Computed values

Formula, Space group, Method, Result
Hg2BeTe3, Cmc21, r2SCAN+rVV10, EFG tensor eigenvalue V_zz for Be 0.057 ×10²¹ V/m²; Be-site field-gradient asymmetry parameter 0.54; magnitude of the Be quadrupole coupling constant 0.073 MHz; highest-frequency Be NQR line 0.038 MHz
BaNi2In3, Cmcm, DFT (r2SCAN), EFG tensor eigenvalue V_zz for Ba -9.83 ×10²¹ V/m²; Ba-site field-gradient asymmetry parameter 0.44; magnitude of the Ba quadrupole coupling constant 56.1 MHz; highest-frequency Ba NQR line 28.9 MHz; EFG tensor eigenvalue V_zz for Ni 1.25 ×10²¹ V/m²; Ni-site field-gradient asymmetry parameter 0.20
Y2Ir5InGa2, P4/mbm, DFT (r2SCAN), EFG tensor eigenvalue V_zz for Ga -4.41 ×10²¹ V/m²; Ga-site field-gradient asymmetry parameter 0.25; magnitude of the Ga quadrupole coupling constant 18.3 MHz; highest-frequency Ga NQR line 9.22 MHz
YNi4Cd, F-43m, DFT (r2SCAN), EFG tensor eigenvalue V_zz for Y 0.00 ×10²¹ V/m²; EFG tensor eigenvalue V_zz for Ni -1.57 ×10²¹ V/m²; Ni-site field-gradient asymmetry parameter 0.00; magnitude of the Ni quadrupole coupling constant 6.14 MHz; highest-frequency Ni NQR line 3.07 MHz; EFG tensor eigenvalue V_zz for Cd 0.00 ×10²¹ V/m²
PaHTeS, R3m, r2SCAN+rVV10, EFG tensor eigenvalue V_zz for Te -1.68 ×10²¹ V/m²; Te-site field-gradient asymmetry parameter 0.00; EFG tensor eigenvalue V_zz for S 0.62 ×10²¹ V/m²; S-site field-gradient asymmetry parameter 0.00; magnitude of the S quadrupole coupling constant 1.03 MHz; highest-frequency S NQR line 0.516 MHz
TlFe(AsO4)2, I-4m2, r2SCAN+U, EFG tensor eigenvalue V_zz for Tl 5.91 ×10²¹ V/m²; Tl-site field-gradient asymmetry parameter 0.00; EFG tensor eigenvalue V_zz for Fe -1.51 ×10²¹ V/m²; Fe-site field-gradient asymmetry parameter 0.01
MgGaAlGe, Pm, DFT (r2SCAN), EFG tensor eigenvalue V_zz for Ge -12.3 ×10²¹ V/m²; Ge-site field-gradient asymmetry parameter 0.55; magnitude of the Ge quadrupole coupling constant 58.2 MHz; highest-frequency Ge NQR line 9.46 MHz
MnFeZn2, Cmmm, DFT (r2SCAN), EFG tensor eigenvalue V_zz for Mn 3.83 ×10²¹ V/m²; Mn-site field-gradient asymmetry parameter 0.60; magnitude of the Mn quadrupole coupling constant 30.6 MHz; highest-frequency Mn NQR line 8.64 MHz; EFG tensor eigenvalue V_zz for Fe 5.56 ×10²¹ V/m²; Fe-site field-gradient asymmetry parameter 0.67
Cm(SO4)Cl, P21/c, DFT (r2SCAN), EFG tensor eigenvalue V_zz for S -1.46 ×10²¹ V/m²; S-site field-gradient asymmetry parameter 0.98; magnitude of the S quadrupole coupling constant 2.44 MHz; highest-frequency S NQR line 1.40 MHz; EFG tensor eigenvalue V_zz for Cl -4.41 ×10²¹ V/m²; Cl-site field-gradient asymmetry parameter 0.46
VMnGa5, Cmmm, DFT (r2SCAN), EFG tensor eigenvalue V_zz for V -4.33 ×10²¹ V/m²; V-site field-gradient asymmetry parameter 0.35; magnitude of the V quadrupole coupling constant 5.44 MHz; highest-frequency V NQR line 1.15 MHz; EFG tensor eigenvalue V_zz for Mn -5.48 ×10²¹ V/m²; Mn-site field-gradient asymmetry parameter 0.55
PbReO4F, C2/m, r2SCAN+rVV10, EFG tensor eigenvalue V_zz for Pb -26.4 ×10²¹ V/m²; Pb-site field-gradient asymmetry parameter 0.38; EFG tensor eigenvalue V_zz for Re -8.00 ×10²¹ V/m²; Re-site field-gradient asymmetry parameter 0.02; magnitude of the Re quadrupole coupling constant 375 MHz; highest-frequency Re NQR line 113 MHz
Sr3AsI3, P21/m, r2SCAN+rVV10, EFG tensor eigenvalue V_zz for As 1.72 ×10²¹ V/m²; As-site field-gradient asymmetry parameter 0.12; magnitude of the As quadrupole coupling constant 12.9 MHz; highest-frequency As NQR line 6.48 MHz
Y4ZrRh3, I4/mcm, DFT (r2SCAN), EFG tensor eigenvalue V_zz for Y -4.01 ×10²¹ V/m²; Y-site field-gradient asymmetry parameter 0.94; EFG tensor eigenvalue V_zz for Zr 4.14 ×10²¹ V/m²; Zr-site field-gradient asymmetry parameter 0.00; magnitude of the Zr quadrupole coupling constant 17.6 MHz; highest-frequency Zr NQR line 5.29 MHz
Cu2AuCl6, C2/c, r2SCAN+U+rVV10, EFG tensor eigenvalue V_zz for Cu 3.99 ×10²¹ V/m²; Cu-site field-gradient asymmetry parameter 0.71; magnitude of the Cu quadrupole coupling constant 21.2 MHz; highest-frequency Cu NQR line 11.5 MHz
Ba(O2)5, P4/mmm, r2SCAN+rVV10, EFG tensor eigenvalue V_zz for Ba 21.8 ×10²¹ V/m²; Ba-site field-gradient asymmetry parameter 0.00; magnitude of the Ba quadrupole coupling constant 124 MHz; highest-frequency Ba NQR line 62.1 MHz
ScCo2Ge4, Pnma, DFT (r2SCAN), EFG tensor eigenvalue V_zz for Sc 1.82 ×10²¹ V/m²; Sc-site field-gradient asymmetry parameter 0.37; magnitude of the Sc quadrupole coupling constant 9.70 MHz; highest-frequency Sc NQR line 2.05 MHz